compound & symmetry & case & method & remark & result & expt. \\
\hline
rutile-type manganous fluoride & - & +3.6% biaxial strain in the (001) plane & DFT (PBEsol) & not the ground state & a 5.068 Å; c 3.211 Å; density ρ 3.743 g/cc; average distance from each atom to its closest neighbor 2.129 Å; min. F–1NN distance 2.129 Å; maximum first-shell bond length around fluorine 2.185 Å & unstrained MnF2 (rutile, P42/mnm): a = 4.87, c = 3.28 Å, density 3.922 g/cm³ (298 K, X-ray density) \\
ordered W₀.₂₅Mo₀.₇₅N & C2/m, #12 & +2.4% biaxial strain in the (100) plane & r2SCAN meta-GGA & doubtful & strain energy Es 21.94 meV atom⁻¹ & - \\
Y3Al2BN6 & P3m1 & - & PET-OMAD-S (machine-learned potential) & - & lowest ω_opt(Γ) (< 0 if imaginary) -294.3 1/cm & - \\
wurtzite CdSe & P63mc & -3% uniaxial strain along [0001] & PBE+D3 & - & strain energy Es 4.388 meV atom⁻¹; uniaxial normal stress (compression negative) -1.503 GPa & - \\